First-principles data

| compound | symmetry | method | shear modulus [GPa] | Young's modulus [GPa] | Poisson ratio | density [g/cm³] | hydrostatic bulk modulus [GPa] | universal anisotropy index |
|---|---|---|---|---|---|---|---|---|
| Ti₄GaN₃ | P6₃/mmc, #194 | r²SCAN | 158 | 382 | 0.21 | 5.64 | 217 | 0.02 |